| Formula | Symmetry | Case | Functional | Result |
|---|---|---|---|---|
| MoNi₅ | #65 | at 2 GPa | r2SCAN | lowest optical phonon at the zone centre (negative if imaginary) 170.7 cm⁻¹ |
| CdGa₄Bi₄S | #160 | - | MACE-MPA-0 (machine-learned potential) | lowest optical phonon at the zone centre (negative if imaginary) 22.14 cm⁻¹ |
| AuSnAs | P3m1 | - | SevenNet-l3i5 (machine-learned potential) | lowest optical phonon at the zone centre (negative if imaginary) 58.74 cm⁻¹ |
| YScInN₃ | #107 | - | PBEsol | lowest optical phonon at the zone centre (negative if imaginary) 107.8 cm⁻¹ |
| AgCuHgGeSe₄ | #82 | - | r2SCAN | lowest optical phonon at the zone centre (negative if imaginary) 24.35 cm⁻¹ |
| PtPbSeTe | #31 | - | optB88-vdW | lowest optical phonon at the zone centre (negative if imaginary) 31.49 cm⁻¹ |
| Lu₃SeP₂ | #71 | - | PBEsol | lowest optical phonon at the zone centre (negative if imaginary) 78.89 cm⁻¹ |
| Na₄InI₅ | #71 | on the lattice of Na4AgI5 | PET-MAD-S 1.6 (machine-learned potential) | lowest optical phonon at the zone centre (negative if imaginary) 24.15 cm⁻¹ |
| AlSc2In | Pmmm | - | MACE-MPA-0 (machine-learned potential) | lowest optical phonon at the zone centre (negative if imaginary) 117.0 cm⁻¹ |
| Ba₂GeSe₄ | #40 | -0.8% biaxial strain in the (001) plane | r2SCAN | lowest optical phonon at the zone centre (negative if imaginary) 32.82 cm⁻¹; mean electronic relative permittivity 5.302; long-wavelength refractive index (mean over directions) 2.303 |
| Cu₂SiS₃ | #36 | -3% biaxial strain in the (001) plane | PBE0-1/3 | lowest optical phonon at the zone centre (negative if imaginary) 69.90 cm⁻¹ |
| PdCu₄ | #87 | - | MACE-MPA-0 (machine-learned potential) | lowest optical phonon at the zone centre (negative if imaginary) 129.8 cm⁻¹ |